Calculated properties

The reaction N-InMe2* + N2H4 → N-InMe(NHNH2)* + CH4 (co-reactant's ligand exchange; following N-H* + InMe3 → N-InMe2* + CH4; the grafted In is bonded to one N and two NH2 of the surface) on β-Si₃N₄(0001) surface with 6.0 NH₂/nm² and 6.0 NH/nm² (1.50 nm² cell) was studied in HSE06-D3(BJ)//r²SCAN+rVV10, where its vacuum-referenced LUMO level of the slab after the step and desorption of any gaseous product equals -1.11 eV.

Within HSE06-D3(BJ)//r²SCAN+rVV10, the reaction O-SiCl3* + OH → O-SiCl2(OH)* + Cl (ligand's substitution by a radical; following O-H* + SiCl4 → O-SiCl3* + HCl; the grafted Si is bonded to one O of the surface) on α-cristobalite SiO2(101) with 4.9 single silanols per nm² (1.63 nm² cell) is found to have a vacuum-referenced LUMO level of the slab after the step and desorption of any gaseous product of -1.48 eV.

Within HSE06-D3(BJ)//r²SCAN+rVV10, the reaction O-H* + Si(NMe2)4 → O-Si(NMe2)3* + HNMe2 (first ligand exchange) on (0001) surface of α-Al₂O₃, hydroxylated with 15.3 bridging OH per nm² (1.37 nm² cell) is found to have a vacuum-referenced LUMO level of the slab after the step and desorption of any gaseous product of -0.71 eV.

The reaction H2O(g) + C2H5* → OH* + C2H6(g) (exchange with a surface group; the molecule's H atom bonds to the surface group's C atom, and the rest of the molecule stays on the surface) at a surface Al atom on AlN(0001) that is otherwise H-covered (H on three top atoms in four, a neighbouring Al bears H, 1.00 nm² cell) was studied in HSE06-D3(BJ)//r²SCAN+rVV10 (remark: its k-points omit Γ, so the gap may be too wide; the surface rearranged as it relaxed), where its vacuum-referenced LUMO level of the slab after the step and desorption of any gaseous product equals -3.24 eV.